Calculated properties

- isolated neutral Lu–Lu diatomic system, zero of energy at infinitely separated atoms, lowest electronic state obtained: scalar-relativistic r2SCAN (remark: not checked against measurements) pair interaction energy at an interatomic distance of 1.5 Å 25.10 eV, pair interaction energy at an interatomic distance of 1.6 Å 16.35 eV, pair interaction energy at an interatomic distance of 1.8 Å 7.067 eV, pair interaction energy at an interatomic distance of 2 Å 2.873 eV, pair interaction energy at an interatomic distance of 2.2 Å 0.781 eV, pair interaction energy at an interatomic distance of 2.4 Å -0.340 eV
- amorphous AlOF, ligand transfer F* + SiBr4 → Br* + SiFBr3, which hands Br to a top Al atom (originally bonded to 4 F and 2 O), 1.39 nm² cell: ωB97M-V//r2SCAN+rVV10 (remark: not checked against measurements; one site of one small amorphous model; the starting site has a lower form) adsorption energy before reaction (negative if bound) -0.68 eV, reaction energy at infinite separation of both reactants and products -0.24 eV, energy of reaction from the isolated reactants to the adsorbed products, without desorption -0.13 eV
- α-PbO2-type TiO2 with 1 Y for Ti and 1 Cl for O in 16 formula units, lowest arrangement found, stress-free: DFT-LDA (remark: the same calculation in r2SCAN+rVV10 missed its lab check; the rutile cell can't hold a distortion that may lower it; the α-PbO2-type cell is partly reconstructed; these methods wrongly put other TiO2 phases below rutile; the α-PbO2-type cell's phonons weren't tested) relative energy (rutile = 0) -30.7 meV per formula unit
- vacuum-separated ZrO2 (-111) slab containing 5 cation layers and constructed from the monoclinic structure (space group P21/c), H2O coverage of 6 per 44 Å² on each side: r2SCAN+rVV10 (remark: not checked against measurements; some molecules are loosely bound and turn easily; sensitive to the arrangement of H; the k-mesh can miss a band edge) VBM depth below the mean vacuum level of the two faces 5.62 eV, χ (mean of both faces) 1.40 eV
- Co(CO)3(NO) on Al/Co-terminated CoAl(110) in the presence of preadsorbed CO (4.4 × 10¹⁴ cm⁻²), slab area 0.91 × 10⁻¹⁴ cm² per cell: rev-vdW-DF2 (remark: this method missed its lab check on clean surfaces) adsorption energy E_ads (negative = bound) -2.62 eV
- TS1 (Al(OH)2(H2O)-NHAl(OH)2(H2O) + H3PO4, Al–N cleavage, AlN cluster model, aq.), 3 further explicit waters, etchant at 1 mol/L, a path on which the metal first binds the new group; at this point: Al-O forms: ωB97M-V/SMD//B3LYP-D4 Al-O Wiberg bond order (forming bond) 0.17
- HF2⁻-induced splitting of TaO(OH)2-OTaO(OH)2 (Ta2O5 model cluster) at its Ta–O bond under aqueous conditions, 4 additional explicit waters, etchant concentration 1 mol/L, via initial coordination of the entering group to the metal: LC-ωPBE-D3(BJ)/SMD//B3LYP-D4 (remark: this method missed its lab check; no saddle was found, so a constrained structure stands in for it; includes the metal's uptake of water; the metal may hold too few waters; forms with a further bridge, which can be much lower, were left out) free energy of the second transition state (Ta–F bond formation and hydrogen transfer) with respect to the isolated reactants at 25 °C -107.2 kJ/mol
- hydroxylated m-HfO2(-111) with terminal and bridging OH coverages of 2.3 and 2.3 nm⁻², C atom (bonded to 3 H and C) of intact adsorbed HNEtMe, adsorbate coverage of 0.76 per nm²: HSE06 ΔSCF on r2SCAN+rVV10 geometries (remark: its lab check passed, but had no case like this) binding energy Eb of the carbon 1s level with respect to the vacuum level of the surface without adsorbates (calibrated to one measured line) 289.98 eV
- interstitial H in amorphous In2O3 (in cells of 150 atoms), Fermi level at the conduction band edge, relative to ½H2: r2SCAN meta-GGA (remark: a learned potential made the glass; the activation energy is too high, to judge by measurements on In-Ga-Zn oxides) inter-sample standard deviation of the lowest formation energy plus the long-range migration barrier, charge state +1 0.06 eV
- vacuum-separated Hf0.5Zr0.5O2 (011) slab containing 8 cation planes and constructed from the non-centrosymmetric orthorhombic structure (space group Pca2_1), polar c axis, layer-by-layer Hf/Zr ordering, 1 adsorbed HCl per face per 37 Å² surface unit cell: one-shot HSE06 on r2SCAN+rVV10 orbitals and geometries (remark: not checked against measurements; the bare film is only metastable; it may have no barrier to the lower form; sensitive to the arrangement of H; only metastable) ionisation energy change ΔIE from the bare film (bulk band-edge reference, two-face average) 2.05 eV
- reaction of YF2(H2O)–OY(OH)2(H2O) (model compound for Y2O3) with HF and the H3O⁺ ion that cleaves the Y–O linkage in water, explicit solvation by 3 extra waters, 1 molar etchant in preassociated form, bond from metal to entering group formed first: ωB97M-V/SMD//B3LYP-D4 (remark: this method missed its lab check; the metal has fewer neighbors than in many solids, so may react far more easily than its film; the metal may hold too few waters; ωB97M-V's barriers on metals are below measured ones; forms with a further bridge, which can be much lower, were left out) gas-phase ΔEel part of the activation Gibbs energy at 25 °C 124.9 kJ/mol, continuum solvation contribution to ΔG‡ at 25 °C -65.0 kJ/mol, ΔZPE‡ at 25 °C -8.5 kJ/mol, thermal correction to ΔH‡ at 25 °C (ZPE not included) 1.2 kJ/mol, −TΔ‡S (25 °C) -5.1 kJ/mol
- Int-1 of the acidic (H3O⁺) hydrolysis of Ge–O in the GeO2 model cluster Ge(OH)3–OGe(OH)3 (aqueous), 2 further explicit waters, etchant at 1 mol/L, associative path; at this point: adduct: ωB97M-V/SMD//B3LYP-D4 Wiberg bond index (WBI) for the Ge-O bond to the departing group 0.71, IAO atomic charge at the Ge centre 1.75 e, net atomic charge of the leaving O from IAO population analysis -0.93 e